DFT results

- bare TiN(100) slab, full inhibitor layer of CF3C2H4SH (bound by CF3C2H4SH → C3H4SF3* + ½ H2), 5.6 molecules per nm² in a 1.78 nm² surface cell: r²SCAN+rVV10 (remark: this method missed its lab check on layers' densities and losses; its electronic state is in doubt; the full layer is bonded otherwise than a lone molecule) average energy change of the reaction per molecule -1.41 eV
- amorphous HfO₂ with 6.7 OH/nm², full inhibitor layer of p-toluidine (bound by toluidine + OH* → C7H8N* + H2O), 4.2 molecules per nm² in a 1.19 nm² surface cell: rev-vdW-DF2//r²SCAN+rVV10 (remark: r2SCAN+rVV10 missed its lab check on layers' densities and losses; one patch of a glass that a learned potential made; the full layer is unfavourable at 200 °C and 100 Pa) average energy change of the reaction per molecule 0.33 eV
- W(110) with a (2×1) array of threefold-coordinated O adatoms at a coverage of 0.5 ML, full inhibitor layer of butanethiol (bound by BuSH → C4H9S* + ½ H2), 5.3 molecules per nm² in a 1.70 nm² surface cell: optB88-vdW//r²SCAN+rVV10 (remark: r2SCAN+rVV10 missed its lab check on layers' densities and losses) average energy change of the reaction per molecule -1.78 eV
- wurtzite CoO(0001) with 5.7 bridging OH per nm² (a model of cobalt's native oxide), full inhibitor layer of ethanol (bound by EtOH + OH* → C2H5O* + H2O), 1.40 nm² cell, 5.7 molecules per nm²: r²SCAN+rVV10 (remark: this method missed its lab check on layers' densities and losses) average energy change of the reaction per molecule -0.06 eV